Simulation summary

We ran r2SCAN meta-GGA on tetragonal Y2Ta2GeSi (space group P4mm) and found that its electronic density of states near the Fermi level (within about 0.2 eV) is 0.932 states/eV per atom, its direction-averaged ωp is 2.893 eV, its c-axis Drude plasma frequency is 2.786 eV, its ρ0λ averaged over transport directions is 14.85 10⁻¹⁶ Ω m², its in-plane ρλ product is 13.79 10⁻¹⁶ Ω m² and its ρλ along the c-axis is 17.57 10⁻¹⁶ Ω m².
We ran HSE06 hybrid DFT on orthorhombic Ga5AlN6 (space group Cmmm) (remark: without LO-TO splitting) and found that its top zone-centre optical mode is 669 1/cm.
We ran SevenNet-l3i5 (machine-learned potential) on CaF2 (space group Fm-3m) (-1% uniaxial strain along [110]) and found that its strain energy Es is 0.369 meV/atom and its uniaxial stress (tension positive) is -0.853 GPa.
We ran PET-OMat-S (machine-learned potential) on monoclinic C2Si3 (space group Cm) (remark: without LO-TO splitting) and found that its top zone-centre optical mode is 977 1/cm.
We ran r2SCAN meta-GGA on cubic Mg3HgSe4 (space group P-43m) (on the lattice of Mg3HgS4) and found that its avg. NN distance rNN is 2.462 angstrom and its Se-site bond length averaged over the 4 nearest neighbours is 2.478 angstrom.
When dhcp Pd (+0.8% uniaxial strain along [11-20]) is calculated with r2SCAN meta-GGA, the electronic density of states near the Fermi level (within about 0.2 eV) is 2.093 states/eV per atom, the mean magnitude of the group velocity on the Fermi surface is 2.392 10⁵ m/s, the strain energy Es is 0.215 meV/atom and the uniaxial stress (tension positive) is 0.506 GPa.
We ran DFT-LDA on tetragonal Ba2IrAuN (space group P4/mmm) (remark: without LO-TO splitting) and found that its top zone-centre optical mode is 893 1/cm.
We ran PET-MAD-S 1.6 (machine-learned potential) on rhombohedral BaCu2Al (space group R-3m) (+2.25% uniaxial strain along [0001]) and found that its strain energy Es is 2.443 meV/atom and its uniaxial stress (tension positive) is 1.583 GPa.